Computed values

- K5AlO4 (Pbca): DFT (r2SCAN) shear modulus 14 GPa, Young's modulus 38 GPa
- antiperovskite Ni3InN: DFT (r2SCAN) shear modulus 72 GPa, Young's modulus 194 GPa
- Th2Si (I4/mcm, tetragonal): DFT (r2SCAN) shear modulus 45 GPa, Young's modulus 113 GPa
- Cs2TeO3 (P-3): DFT (r2SCAN) shear modulus 8 GPa, Young's modulus 21 GPa